First-principles data

- NaVN2 in I-42d: HSEsol magnetization M 0.0 μ_B/atom
- monoclinic HgSi2O5 in P2_1/c, monoclinic: r2SCANh magnetization M 0.0 μ_B/atom
- hexagonal RuAl6Ge2 in P-62m, hexagonal: DFT-r2SCAN magnetization M 0.0 μ_B/atom
- rhombohedral Ti4C3 in R-3m, rhombohedral: DFT-PBEsol magnetization M 0.0 μ_B/atom
- tetragonal IrZnGa2 in P4_2nm, tetragonal: DFT-r2SCAN magnetization M 0.0 μ_B/atom
- hexagonal NaMgPO4 in P6_3, hexagonal: DFT-PBEsol magnetization M 0.0 μ_B/atom
- cubic HfTaC2 in Fd-3m, cubic: DFT-r2SCAN magnetization M 0.0 μ_B/atom
- orthorhombic Ba4SrRh2Pd2Ge4H5F in Imm2, orthorhombic: DFT-r2SCAN magnetization M 0.0 μ_B/atom
- RbFeO2 in P41212: r2SCAN+U magnetization M 0.0 μ_B/atom
- tetragonal LiCu2O3 in I-4m2, tetragonal: DFT-r2SCAN magnetization M 0.0 μ_B/atom
- tetragonal Cd2(BF4)As in I-42d, tetragonal: r2SCAN+rVV10 magnetization M 0.0 μ_B/atom
- BaSrGaSbO6 in F-43m: DFT-HSE06 magnetization M 0.0 μ_B/atom
- monoclinic Cs4AgCdSnSb in Cm, monoclinic: r2SCAN+rVV10 magnetization M 0.0 μ_B/atom
- SbPS4 in C2: r2SCAN+rVV10 magnetization M 0.0 μ_B/atom
- tetragonal Lu2SnO in P4/nmm, tetragonal: r2SCAN+rVV10 magnetization M 0.0 μ_B/atom
- tetragonal AlSi2C4P in I-42m, tetragonal: DFT-HSE06 magnetization M 0.0 μ_B/atom
- rhombohedral Al2WN4 in R-3, rhombohedral: DFT-r2SCAN magnetization M 0.0 μ_B/atom
- orthorhombic LiAl2PS2 in Pnnm, orthorhombic: DFT-r2SCAN magnetization M 0.0 μ_B/atom
- cubic LiAgCl2 in Fd-3m, cubic: r2SCAN+rVV10 magnetization M 0.0 μ_B/atom
- rhombohedral GaV12O6 in R-3, rhombohedral: DFT-PBEsol magnetization M 0.0 μ_B/atom
- Y2Sc2Te3Se2S2 in P2/m: DFT-r2SCAN magnetization M 0.0 μ_B/atom
- monoclinic Tl2In10SnGe2Te19 in C2, monoclinic: r2SCAN+rVV10 magnetization M 0.0 μ_B/atom
- orthorhombic AgNbSe3 in Pnma, orthorhombic: r2SCAN+rVV10 magnetization M 0.0 μ_B/atom
- cubic Nb3N4 in Pm-3m, cubic: DFT-r2SCAN magnetization M 0.0 μ_B/atom